Simulation summary

Compound	Symmetry	System	Method	Remark	Substitution energy [eV]
Sr4Pt3P	No. 25	substitutional La on the Sr site (La_{Sr}) (next to 4 P and 3 Pt), 1 in 16	PET-MAD-S 1.6 (machine-learned potential)	-	-0.70
Hf3TiS5Se3	No. 8	substitutional P on the Se site (P_{Se}) (next to 2 Hf and 1 Ti), 1 in 9	r2SCAN+D3(BJ)-ATM	doubtful	2.20
Ba2Bi2O7	No. 74	substitutional Cs on the Ba site (Cs_{Ba}) (site 2 of 2), 1 in 8	r2SCAN+SOC	-	5.34
Y4GeBi2Te	No. 10	substitutional I on the Te site (I_{Te}), 1 in 4	PET-MAD-S 1.6 (machine-learned potential)	-	0.82
CaZnF5	No. 15	substitutional Cd on the Zn site (Cd_{Zn}), 1 in 4	AM05	doubtful: it includes the strain energy of another functional's geometry	0.65
Sn5Ge7	P2	In substituting for Ge (site 4 of 4), 1 in 14	r²SCAN	-	0.25
Mg3RhAg2	No. 123	substitutional Au on the Mg site (Au_{Mg}) (13-fold site), 1 in 12	vdW-DF3-opt1	doubtful: it includes the strain energy of another functional's geometry	0.74
Pt3Al	No. 140	substitutional Sb on the Pt site (Sb_{Pt}) (site 1 of 2), 1 in 24	HSE	-	0.02
tetragonal molybdenum digermanide	-	substitutional As on the Ge site (As_{Ge}), 1 in 18	GGA-PBEsol	-	0.14
yttrium tetraboride (YB4)	No. 127	substitutional Ca on the Y site (Ca_{Y}), 1 in 8	r2SCAN+rVV10	-	0.99
hafnium(IV) silicate (HfSiO4)	No. 141	substitutional Sn on the Hf site (Sn_{Hf}), 1 in 6	DFT-LDA	doubtful: it includes the strain energy of another functional's geometry	6.59
gallia (Ga2O3)	No. 160	substitutional Sn on the Ga site (Sn_{Ga}) (5-fold site), 1 in 14	GGA-PBEsol	doubtful: two programs disagree under PBEsol	2.71
AgCu6	No. 139	substitutional In on the Ag site (In_{Ag}), 1 in 5	r2SCAN+SOC	doubtful: it includes the strain energy of another functional's geometry	-0.15
La2Pd4Ge3Si	No. 115	substitutional Ag on the Pd site (Ag_{Pd}) (site 1 of 3), 1 in 16	optB88-vdW	doubtful: it includes the strain energy of another functional's geometry	0.95
ScZrN	No. 156	substitutional O on the N site (O_{N}), 1 in 9	rVV10	doubtful: it includes the strain energy of another functional's geometry	-2.10
theta-aluminium oxide	-	substitutional Mo on the Al site (Mo_{Al}) (6-fold site), 1 in 12	GAM	doubtful: it includes the strain energy of another functional's geometry	3.98
CsMg2Cd2As3	No. 47	substitutional Ag on the Cd site (Ag_{Cd}), 1 in 8	r²SCAN	-	1.00
β-beryllium monoxide	-	substitutional Si on the Be site (Si_{Be}), 1 in 16	GGA-PBEsol	-	5.90
D022 niobium trialuminide	No. 139	substitutional Sb on the Al site (Sb_{Al}) (site 1 of 2), 1 in 27	HSE	-	2.28
Pd7CuAs2	No. 139	substitutional Pb on the As site (Pb_{As}), 1 in 6	GGA-PBEsol	doubtful: it relaxed to a cell whose proportions differ from the given one's by over 8%	1.15
TiS	P-6m2	Au substituting for Ti, 1 in 18	r2SCAN+rVV10+SOC	doubtful: it includes the strain energy of another functional's geometry	4.79
pentaniobium trisilicide (Nb5Si3)	No. 69	substitutional Ir on the Nb site (Ir_{Nb}) (site 1 of 3), 1 in 20	AM05	doubtful: it includes the strain energy of another functional's geometry	0.32
Mg9In4	No. 87	substitutional Ca on the Mg site (Ca_{Mg}) (site 3 of 3), 1 in 27	mBEEF	doubtful: it includes the strain energy of another functional's geometry	-0.15
ordered Sn0.375Ge0.375Si0.25	No. 25	substitutional Pb on the Sn site (Pb_{Sn}) (next to 4 Si), 1 in 12	PET-OMat-S (machine-learned potential)	-	0.63
SrInAlGe2	No. 156	substitutional Ga on the Al site (Ga_{Al}), 1 in 9	GGA-PBEsol	-	0.14
SrAg2Al3	P6/mmm	Au substituting for Ag, 1 in 12	DFT-LDA	doubtful: it includes the strain energy of another functional's geometry	-0.80
Co2AlSi2	No. 164	substitutional Zr on the Al site (Zr_{Al}), 1 in 9	HSE	doubtful: it includes the strain energy of another functional's geometry	0.98
Sc3Te4	No. 65	substitutional La on the Sc site (La_{Sc}) (site 1 of 2), 1 in 12	PET-OMat-S (machine-learned potential)	-	-0.28
TaPd2	Immm	Sn substituting for Ta, 1 in 9	GGA-PBEsol	-	0.45
D03 Fe3Ge	-	substitutional Co on the Ge site (Co_{Ge}), 1 in 8	optB88-vdW	doubtful: it includes the strain energy of another functional's geometry	0.47
Sc3Pd2In4	No. 143	substitutional Hf on the Sc site (Hf_{Sc}), 1 in 9	rMS-RPBEl	doubtful: it includes the strain energy of another functional's geometry	0.84
Cu2InGaTe4	No. 121	substitutional Ge on the Ga site (Ge_{Ga}), 1 in 4	r²SCAN	-	1.40